Simulation summary

Within DD-r2SCAN, a complex of a C monovacancy and a vanadium-for-Si substitution in 4H-carborundum (space group P63mc, #186) (C_h plus Si_h, net spin 0 μB at charge -1, 1 μB at charge -2, metastable at charge -2) (remark: such barriers missed their lab check, and real ones can be far lower) is found to have a Marcus capture barrier (electron capture at charge -1) of 0.11 eV.

The O–In complex (O_i–In_Si) in elemental silicon (net spin moment: 0 μB for charge +1, 1 μB for charge 0) was studied in HSE06 (remark: other motions may carry the capture; such barriers missed their lab check, and real ones can be far lower), where its Marcus capture barrier (electron capture at charge +1) equals 0.48 eV.

A Sb-for-Hf substitution in ordered Hf0.5Zr0.5O2 (space group Pc, #7) (total magnetic moment 0 μB for q = -3 and 1 μB for q = -4, metastable configuration at q = -4) was studied in r²SCAN (remark: one charge is never the lowest (negative U); the same atoms are lower as another defect; one charge would lose its carrier to a band; the host also self-traps holes; from an extrapolated curve; such barriers missed their lab check, and real ones can be far lower), where its Marcus capture barrier (hole capture at charge -4) equals 2.26 eV.

Ti on Hf's site next to a vacancy of O in monoclinic HfO2 (space group P21/c) (on the O site with 3 Hf neighbours at a mean 2.08 Å, net spin 0 μB at charge +2 and 1 μB at charge +1) was studied in HISS (remark: such barriers missed their lab check, and real ones can be far lower), where its Marcus capture barrier (electron capture at charge +2) equals 0.98 eV.

Within HSE06, C on As's site next to a vacancy of As in zinc-blende GaAs (space group F-43m) (net spin 0 μB at charge +2 and 1 μB at charge +1) (remark: one charge is never the lowest (negative U); other motions may carry the capture; such barriers missed their lab check, and real ones can be far lower) is found to have a Marcus capture barrier (electron capture at charge +2) of 0.10 eV.

An oxygen–indium divacancy (V_O–V_In) in bixbyite diindium trioxide (space group Ia-3, #206) (In site type: 6 × O at mean 2.19 Å, spin polarization 1 μB at q = +2 and 0 μB at q = +1) was studied in DD-r2SCAN (remark: one charge is never the lowest (negative U); the host also self-traps holes; such barriers missed their lab check, and real ones can be far lower), where its Marcus capture barrier (hole capture at charge +1) equals 0.05 eV.

The Si–Al complex (Si_N–Al_Si) in β-trisilicon tetranitride (N site with 3 Si ligands, mean bond length 1.73 Å, net spin moment 0 μB when the charge is 0 and 1 μB when it is -1, metastable geometry at charge -1) was studied in HISS (remark: one charge is never the lowest (negative U); the pair isn't bound at some charges; other motions may carry the capture; such barriers missed their lab check, and real ones can be far lower), where its Marcus capture barrier (hole capture at charge -1) equals 2.08 eV.

A vacancy of Se in zinc-blende ZnSe (space group F-43m) (net spin 1 μB at charge +1 and 0 μB at charge 0) was studied in HSE06 (remark: one charge is never the lowest (negative U); one vibration describes it poorly; from an extrapolated curve; such barriers missed their lab check, and real ones can be far lower), where its Marcus capture barrier (electron capture at charge +1) equals 0.01 eV, its classical capture barrier from the configuration-coordinate curves (hole capture at charge 0) equals 0.03 eV and its Marcus capture barrier (hole capture at charge 0) equals 0.02 eV.

Within DD-r2SCAN, the H–Fe complex (H_i–Fe_Ga) in gallium mononitride (total magnetic moment 5 μB for q = +1 and 4 μB for q = 0, metastable configuration at q = +1) (remark: the carrier changes its orbital on the way; one vibration describes it poorly; such barriers missed their lab check, and real ones can be far lower) is found to have a Marcus capture barrier (electron capture at charge +1) of 0.43 eV.

The vacancy–Ga complex (V_N–Ga_Al) in aluminium nitride (net spin moment: 0 μB for charge +1, 1 μB for charge 0) was studied in HISS (remark: such barriers missed their lab check, and real ones can be far lower), where its Marcus capture barrier (electron capture at charge +1) equals 0.29 eV.

A F-for-O substitution in bixbyite yttrium sesquioxide (net spin moment: 0 μB for charge +1, 1 μB for charge 0) was studied in r²SCAN (remark: the host also self-traps holes; from an extrapolated curve; such barriers missed their lab check, and real ones can be far lower), where its Marcus capture barrier (hole capture at charge 0) equals 1.89 eV.